[DFT-r2SCAN] OsWV4 [#65]: volume = 13.6 Å^3/atom
[DFT-PBEsol] PdCo2Pt [#99]: ρ = 13.64 g/cm³, average distance from each atom to its closest neighbor = 2.515 angstrom, a = 2.655 angstrom, lattice parameter c = 7.238 angstrom, Pt-site bond length averaged over the 12 nearest neighbours = 2.691 angstrom
[TASK] InCuSiS4 [#82], (001) plane strained biaxially by +1%, remaining dimensions unchanged: theoretical band gap = 2.24 eV
[DFT-PBEsol] MgTl2SiSe4 [I-42m]: theoretical direct band gap = 0.477 eV
[LAK] WSiC2 [#31]: DOS within ~0.2 eV of EF = 0.446 states/eV per atom
[DFT-r2SCAN] Cr4VTi [#216]: theoretical band gap = 0.00 eV
[AM05] TiCu4Te4 [#121]: theoretical band gap = 0.95 eV
[MACE-MPA-0 (machine-learned potential)] Mg2Cs2Si2O7 [#162]: formation energy from the elements = -2.51 eV/atom
[MACE-MPA-0 (machine-learned potential)] ScLaRb2S4 [#10]: bulk modulus = 40 GPa
[DFT-HSE06] PbGe3 [I-42d]: bulk modulus = 55 GPa
[DFT-HSE06] Ag3NO3Se [R3c]: volume = 15.7 Å^3/atom
[DFT-r2SCAN] InNi2Zn [#194]: intrinsic resistivity at 300 K = 8.5 μΩ cm
[DFT-r2SCAN] MoZn3O6 [#146], -2% isotropic strain within the (0001) plane: volume = 10.5 Å^3/atom
[DFT-HSE06] ordered Zn0.5Cd0.5O2 [#14]: theoretical band gap = 3.76 eV
[SevenNet-0 (machine-learned potential)] Al2Lu6O [#225] (remark: without LO-TO splitting): maximum zone-center phonon frequency (no LO-TO splitting) = 169 cm-1
[r2SCAN+D3(BJ)] Hf3Se2 [I4/mmm], +1% uniaxial strain along [110] (remark: without LO-TO splitting): maximum zone-center phonon frequency (no LO-TO splitting) = 201 cm-1
[LDA (VWN)] HfSeTe [#156], +3% isotropic strain within the (0001) plane (remark: doubtful: the gap is so narrow that the bands may be crossed or inverted): theoretical direct band gap = 0.744 eV
[DFT-PBEsol] CoMoSi [#189] (remark: doubtful): ρph(300 K) in the ab plane = 109.7 μΩ cm, phonon contribution to the c-axis resistivity at 300 K = 161.7 μΩ cm, electron-phonon coupling constant λ = 0.351, electron MFP at 300 K = 1.982 nm
[DFT-PBEsol] Li4NCl [R-3m], -1% biaxial strain in the (0001) plane: theoretical band gap = 1.68 eV
[r2SCAN+rVV10] Pt5Mo [#65]: DOS within ~0.2 eV of EF = 1.034 states/eV per atom
[DFT-r2SCAN] Zn5CdO6 [#25]: volume = 12.4 Å^3/atom
[PET-OMat-S (machine-learned potential)] YHfGa6 [P4/mmm]: formation energy from the elements = -0.45 eV/atom
[SCAN+rVV10] AlTi2 [#194]: volume = 16.3 Å^3/atom
[DFT-HSE06] Nb4Ti2CN5 [#156]: theoretical band gap = 0.00 eV